1. O vacancy close to the o-Hf0.5Zr0.5O2(100)/a-Al2O3 heterointerface, 5.8 Å into the orthorhombic Hf0.5Zr0.5O2 from interface 2, at a site bonded to 2 Hf + 1 Zr: HISS (remark: one site in one model; the same calculation in HSE06 missed its lab check) Et − EV (+2/+1, o-Hf0.5Zr0.5O2) 4.33 eV, Et − EV (+1/0, o-Hf0.5Zr0.5O2) 4.78 eV
2. O vacancy with added H near the interface of orthorhombic Hf0.5Zr0.5O2(100) on amorphous SiO2, 1.8 Å into the orthorhombic Hf0.5Zr0.5O2 from interface 2: r²SCAN (remark: one site in one model; a metastable level in HSE06; the same calculation in HSE06 missed its lab check) Et − EV (+1/0, o-Hf0.5Zr0.5O2) 4.02 eV, Et − EV (0/-1, o-Hf0.5Zr0.5O2) 4.06 eV